Computed values

compound  symmetry  theory  remark  result
Na₃La₂HoSe₆  C2/m, no. 12  HSE  4f levels left out  calculated band gap 2.8 eV
LaMgZn4  P6/mmm  r²SCAN  metallic, and in good metals electrons carry most of the heat  bulk over shear modulus 1.60; longitudinal sound speed 4.57 km/s; transverse sound speed 2.67 km/s; mean sound speed 2.96 km/s; Debye temperature 326 K; minimum lattice thermal conductivity 0.75 W/(m K)